Computed values

Within DFT-HSE06, Ge8TeSe7 in P-1 is found to have a computed band gap including spin-orbit coupling of 1.27 eV. a BaPd2Zn2(103) slab in I4/mmm was studied in RPBE (remark: on (103)), where its dissociative adsorption barrier of gas-phase O2 (RPBE) equals 0.00 eV. Within DFT-r2SCAN, CaB2O4-I is found to have a magnetic moment per atom of 0.0 μB per atom. ZrAu2 in I4/mmm was studied in r2SCAN+rVV10 (remark: the magnetic order is undecided), where its maximum on-site magnetic moment equals 0.21 Bohr magnetons, its magnetisation μ_0M equals 0.00 T, its absolute value of the spin polarization at E_F equals 0.00 % and its min(E_non-FM) − E_FM equals -1 meV per magnetic atom.